Simulation summary

compound	system	method	remark	result
an isolated pair of neutral Ni and Br atoms	lowest electronic state found, relative to the separate atoms	scalar-relativistic ωB97M-V	not checked against measurements	E$_{int}$ at R = 0.25 Å 10018.3 eV; E$_{int}$ at R = 0.3 Å 6621.4 eV; E$_{int}$ at R = 0.35 Å 4384.2 eV; E$_{int}$ at R = 0.4 Å 2997.2 eV; E$_{int}$ at R = 0.45 Å 2134.4 eV; E$_{int}$ at R = 0.5 Å 1563.9 eV
As(OH)⁻ formation by electron attachment to gas-phase AsH(OH) with loss of a neutral hydrogen atom	-	B2GP-PLYP-D3(BJ)//ωB97X-D3(BJ)	not checked against measurements	thermochemical threshold at 0 K 2.00 eV
polar orthorhombic (Pca21) ZrO2 with La on 6.25% of the cation sites, compensating vacancies on 1.56% of the O sites and uncompensated vacancies on 1.56% of the O sites	stress-free, one quasi-random Zr30La2O62 cell, single domain, axis 1 the long one and 3 along the polarization as counted from fluorite	HSE06	not checked against measurements	elastic stiffness constant C$_{44}$ 83 GPa; elastic stiffness constant C$_{55}$ 69 GPa; elastic stiffness constant C$_{66}$ 102 GPa
gas-phase reaction Al(GeH3)Cl2 → AlCl2 + GeH3	-	a collision-limit estimate on PBE0-D3(BJ)	not checked against measurements	log10 of an upper bound on the high-pressure rate constant in s⁻¹ at 200 °C -13.7; log10 of an upper bound on the high-pressure rate constant in s⁻¹ at 300 °C -8.3; log10 of an upper bound on the high-pressure rate constant in s⁻¹ at 400 °C -4.6
Pbca-phase HfO$_2$:Si (Si on 3.12% of cation sites) containing uncompensated vacancies on 1.56% of O sites	fully relaxed Hf$_{31}$SiO$_{63}$ supercell, one special quasi-random structure	LDA	not checked against measurements	energy relative to the polar orthorhombic Pca2_1 phase -8.5 meV per formula unit
isolated Cu adatom on Ni(111) under 1.5% biaxial compressive strain	-	RPBE	-	minimum adatom–Ni distance at the TS of the lowest-barrier hop 2.35 Å; saddle-point height over the outermost atom of the clean surface, lowest-energy hopping path 1.92 Å; q$_{Bader}$(TS), lowest-barrier hop 0.09 e; abs(μ$_{spin}$) on the adatom (Hirshfeld, easiest-hop saddle) 0.04 Bohr magnetons
M-phase (P21/c) HfO$_2$ ($\bar{1}$11) film with 5 layers of metal ions and vacuum on both sides	H$_2$O adsorbed on both faces, 3 per 44 Å² on each	PBEsol on r²SCAN+rVV10 geometries	the same calculation in r2SCAN+rVV10 missed its lab check	surface energy (mean of both faces, relative to the crystal and free H2O at 0 K) -0.2 J/m²; E$_{ads}$ per H$_2$O on the clean slab (negative if exothermic) -1.251 eV
dissociation of gaseous RuCl2(NH2) into RuCl2 and NH2	-	r²SCAN-D4//ωB97X-D3(BJ)	not checked against measurements	bond dissociation energy (BDE) at 0 K 2.28 eV
[YF$_3$(H$_2$O)$_4$] in water	capped octahedral, singlet	B3LYP-D4/C-PCM with no outer waters	-	maximum harmonic vibrational wavenumber 3839 cm^-1
gas-phase dissociation HfMeF → HfF + CH3	-	B2GP-PLYP-D3(BJ)//ωB97X-D3(BJ)	not checked against measurements; the spin-orbit correction may lower a closed shell slightly too much	bond dissociation energy (BDE) at 0 K 2.90 eV
perovskite superlattice with SrTiO$_3$ and BaTiO$_3$ layered parallel to the (001) plane	1 and 3 cation planes in turn, stress-free, space group Cm, pseudocubic axes a ≤ b	PBEsol	not checked against measurements; omits the quantum motion that keeps real SrTiO3 non-polar	average a-axis polar displacement of titanium atoms 0.089 Å; average polar displacement of Ti along b 0.089 Å; average c-axis polar displacement of titanium atoms 0.094 Å
one Mn atom on suspended single-layer 1T-SnS$_2$ with a closest-spaced pair of V_S, one per face	-	r²SCAN+rVV10	not checked against measurements	penetration barrier through the sheet from the landing site 1.74 eV
zinc-blende BAs	point defect Fe$_{B}$, charge-neutral paramagnetic centers with 1 unpaired electron, N$_{def}$ = 1×10^20 cm^-3	HSE06 (partly with r²SCAN force constants) + T-matrix and Boltzmann transport	the same calculation in r2SCAN missed its lab check; leaves out scattering by the defect's spin or reorientation; rough, as its spin state depends on the k-points	mean defect-induced phonon scattering rate at 1.5 THz 930 ns⁻¹; mean defect-induced phonon scattering rate at 2 THz 170 ns⁻¹; mean defect-induced phonon scattering rate at 3 THz 57 ns⁻¹; mean defect-induced phonon scattering rate at 4 THz 160 ns⁻¹; mean defect-induced phonon scattering rate at 6 THz 86 ns⁻¹; mean defect-induced phonon scattering rate at 8 THz 76 ns⁻¹
amorphous form of InGaZnO$_4$	O atom (bonded to 1 In and 2 Ga; 3.02 Å from the defect) at an O vacancy (charge +2; the missing O was bonded to 2 In and 1 Ga; nearest metals In at 2.3 Å, In at 2.5 Å, Ga at 3.0 Å, In at 3.2 Å and Ga at 3.4 Å)	HSE06 on r²SCAN geometries	such values missed their lab check; a learned potential made the glass	nuclear quadrupole coupling constant C_Q of ¹⁷O 5.83 MHz
single gas-phase pair of neutral Ni and Bi atoms	lowest electronic state found, interaction energy divided by the bare nuclear Coulomb repulsion	scalar-relativistic r²SCAN	not checked against measurements	screening function φ(0.35 Å) 0.0856; screening function φ(0.4 Å) 0.0672; screening function φ(0.45 Å) 0.0535; screening function φ(0.5 Å) 0.0428; screening function φ(0.6 Å) 0.0272; screening function φ(0.7 Å) 0.0178
amorphous Hf$_2$Si$_2$O$_5$N$_2$ network	reaction Si-N + H2O → Si-OH + H-N of one molecule with one Si-N bond, N bound to 3 Si is displaced from Si with 2 O and 2 N ligands, at a single representative 1.69 Å bond forming Si–N–Si angles of 120° and 151°	r²SCAN on r²SCAN+rVV10 geometries	barely checked against measurements; a learned potential made the glass; other bonds change too; probably about 0.2 eV too low, to judge by coupled cluster on molecules; the search is unsure in glasses with a metal; includes the molecule's move from another atom, where it may react more easily; the attacked bond doesn't fully break	activation energy relative to the molecule's lowest-energy state next to the bond 3.04 eV
an isolated pair of neutral Mo and Tc atoms	lowest electronic state found	scalar-relativistic r²SCAN	-	splitting between the two lowest-energy electron configurations found (R = 1.4 Å) 0.07 eV; splitting between the two lowest-energy electron configurations found (R = 1.5 Å) 0.02 eV; splitting between the two lowest-energy electron configurations found (R = 1.8 Å) 0.04 eV; splitting between the two lowest-energy electron configurations found (R = 2 Å) 0.66 eV
Cu$_2$O(100) with 5.6×10¹⁴ cm⁻² bridging OH (copper native oxide model)	reaction O-[C3H9Si]* + MoCl5 → O-MoCl4* + [C3H9Si]Cl at a full inhibitor layer of (dimethylamino)trimethylsilane (bound by SiMe3(NMe2) + H* → SiC3H9* + C2H7N; 2.8 per nm²), supercell area 1.43 nm², p$_{gas}$ = 10 Pa	transition-state theory on r²SCAN+rVV10	not checked against measurements; an unconfirmed saddle; its electronic state is in doubt; the adsorbed precursor is ionized, so this holds only at about one per cell; with estimated vibrations	log10 of the net rate per site in s⁻¹ at 250 °C, for this reaction in the absence of competing ones -12.4; log10 of the net rate per site in s⁻¹ at 400 °C, for this reaction in the absence of competing ones -9.6; log10 of the net rate per site in s⁻¹ at 550 °C, for this reaction in the absence of competing ones -7.7
amorphous In-Ga-Zn oxide (In:Ga:Zn = 1:3:2)	Zn atom (bonded to 4 O; 2.74 Å from the defect) at an O vacancy (charge +2; the missing O was bonded to 3 Ga; nearest metals Ga at 1.9 Å, Ga at 1.9 Å, Ga at 2.4 Å, Zn at 2.7 Å and Zn at 3.1 Å)	r2SCAN	not checked against measurements; a learned potential made the glass; without the cell's charged background, about 0.2 eV higher per unit of positive charge; with the core hole its sign may differ	initial-state Zn 1s core-level shift (CLS) from the mean Zn binding energy in the defect-free film 0.72 eV; change in the atom's initial-state Zn 1s binding energy on introducing the defect 0.65 eV
GaN	Si$_{Ga}$–V$_{N}$ center, total spin moment of 1 μB in the +3 charge state and 0 μB in the +2 charge state, with a metastable structure in the +2 charge state	HSE06	one charge is never the lowest (negative U); the pair isn't bound at some charges; such values missed their lab check	photoluminescence linewidth at 0 K for recombination of a conduction-band electron with the defect in charge state +3 0.42 eV
insertion reaction In(CH$_3$)$_3$ + SiF$_2$ → In(SiF$_2$CH$_3$)(CH$_3$)$_2$ in the gas phase	-	ωB97X-D3(BJ)	-	In–C bond distance (reacting bond, first reactant) 2.15 Å; MBO of the reacting In–C bond in reactant 1 1.03; net charge on the In atom in reactant 1 by Hirshfeld partitioning 0.60 e
gas-phase dissociative ionization e⁻ + TiCl4(OMe2) → TiCl4 + Me2O⁺ + 2 e⁻	-	r²SCAN-D4//ωB97X-D3(BJ)	not checked against measurements	thermochemical threshold at 0 K 9.85 eV
aqueous cleavage of the Si-H bond of Si(OH)-H on an edge of a ten-atom cage cut from silicon and capped with H, as on a (100) face (a cluster model of silicon) by water	extra explicit H2O: 3, medium: pure water, mechanism: associative	ωB97M-V/C-PCM//B3LYP-D4	this method missed its lab check; the change with temperature is unreliable	base-10 logarithm of the per-bond Eyring rate (s⁻¹) in neat water at 80 °C -6.6; base-10 logarithm of the per-bond Eyring rate (s⁻¹) in neat water at 160 °C -4.7
an isolated pair of neutral B and Tc atoms	lowest electronic state found, spin-unrestricted	scalar-relativistic r²SCAN	-	net number of unpaired electrons at 0.4 Å 0.00; net number of unpaired electrons at 0.45 Å 0.00; net number of unpaired electrons at 0.5 Å 0.00; net number of unpaired electrons at 0.6 Å 0.00; net number of unpaired electrons at 0.7 Å 0.00; net number of unpaired electrons at 0.8 Å 0.00